{"compound": "anti-Ruddlesden-Popper Sr4P2O", "space_group": "I4/mmm", "method": "DFT-HSE06", "magnetic moment [μB per atom]": 0.0}
{"compound": "YCo2", "space_group": "P4/nmm", "method": "DFT-PBE", "largest atomic moment [μB]": 1.58, "magnetisation [T]": 0.55, "size of the spin polarisation at Fermi level [%]": 51, "lead of parallel spins over the best other order [meV per magnetic atom]": 13, "experiment": "YCo2 (amorphous): saturation moment per atom = 1.07 μB (approximate, moment per Co atom)"}
{"compound": "Ca2FeAlO5 (tetracalcium aluminoferrite)", "space_group": "Ima2", "method": "DFT-r2SCAN", "largest atomic moment [μB]": 3.76, "magnetisation [T]": 0.00, "lead of parallel spins over the best other order [meV per magnetic atom]": -227}
{"compound": "rock-salt zirconium monophosphide", "method": "DFT-r2SCAN", "density [g/cm³]": 5.48, "cohesive energy [eV/atom]": 6.05, "states at Fermi level [per eV per atom]": 0.454, "experiment": "density = 5.43 g/cm³ (α, X-ray)"}
{"compound": "Sr5Ni3O12", "space_group": "P-1", "method": "r2SCAN+U", "remark": "the magnetic order is undecided", "largest atomic moment [μB]": 0.53, "magnetisation [T]": 0.00, "lead of parallel spins over the best other order [meV per magnetic atom]": 0.0}
{"compound": "VPoCl6", "space_group": "P-31m", "method": "r2SCAN+U", "density [g/cm³]": 3.26}
{"compound": "RbBeP", "space_group": "Pnma", "method": "DFT-HSE06", "computed least direct gap [eV]": 2.85}
{"compound": "KLaTiReO6", "space_group": "C2/m", "method": "DFT-r2SCAN", "formation energy [eV per atom]": -2.8}
{"compound": "Pd6BeTl2", "space_group": "Fm-3m", "method": "DFT-r2SCAN", "bulk modulus [GPa]": 138}
{"compound": "BaCuSb2", "space_group": "P4/nmm", "method": "DFT-r2SCAN", "density [g/cm³]": 6.33, "energy above competing phases [meV/atom]": 48, "cohesive energy [eV/atom]": 3.38, "states at Fermi level [per eV per atom]": 0.48}
{"compound": "hexagonal gadolinium oxide", "space_group": "P-3m1", "method": "r2SCAN+rVV10", "formation energy [eV per atom]": -3.8, "experiment": "Gd2O3 (Ia-3): formation enthalpy = -1817.1 kJ/mol (298 K)"}
{"compound": "NaEuAu2", "space_group": "Cmcm", "method": "DFT-PBE", "largest atomic moment [μB]": 6.74, "magnetisation [T]": 0.82, "size of the spin polarisation at Fermi level [%]": 49, "lead of parallel spins over the best other order [meV per magnetic atom]": 11}